Simulation summary

## Mg2MnWO6 (No. 2)
r2SCAN+U results
largest atomic moment: 4.12 μB
magnetisation: 0.00 T
lead of parallel spins over the best other order: -2 meV per magnetic atom

## CdSb4Se7 (No. 164)
hybrid DFT (HSE06) results
calculated band gap: 0.48 eV

## NaTlBaO3 (No. 9)
DFT (r2SCAN) results
binding energy of a hydrogen-like donor: 12.9 meV
orbital radius of a hydrogen-like donor: 22.4 Å
static permittivity that screens a point charge: 24.9

## LaNb7O12 (No. 14), interstitial Cu
r2SCAN, against HSE06's band edges results
defect's donor level, below the conduction-band bottom: 0.21 eV
defect's acceptor level, above the valence-band top: 1.00 eV
defect's deepest level, from the nearer band edge: 0.21 eV

## GdMnO3 (Pnma)
r2SCAN+U results
free energy of adsorbed OH: 0.03 eV
overpotential of oxygen evolution: 0.65 V
free energy of the step from OH to O: 1.59 eV
distance from 1.6 eV of the free energy of the step from OH to O: 0.01 eV

## Ba4PdSn11O16 (Pm), (101) surface
DFT (r2SCAN) results
remark: perhaps lowered by a distortion
surface energy: 0.38 J/m2

## CuZnAuSiTeSe2S (No. 4)
DFT (r2SCAN) results
density: 5.95 g/cm³
energy above competing phases: 135 meV/atom
cohesive energy: 3.31 eV/atom

## Ac5C2Br9 (P-1)
DFT (r2SCAN) results
density: 6.30 g/cm³
energy above competing phases: -22 meV/atom
cohesive energy: 4.72 eV/atom

## MoOsBe (Ima2)
DFT (r2SCAN) results
density: 13.35 g/cm³
energy above competing phases: -39 meV/atom
cohesive energy: 6.09 eV/atom
states at Fermi level: 0.58 per eV per atom

## Nb5Se8 (No. 12)
r2SCAN+rVV10 results
shear modulus: 39 GPa
Young's modulus: 96 GPa

## Ti12Sn3O29(CO3) (No. 1), no spin
r2SCANh results
calculated band gap: 3.86 eV

## TbMnO3 (11-20) surface (No. 185)
DFT (r2SCAN) results
surface energy: 0.87 J/m2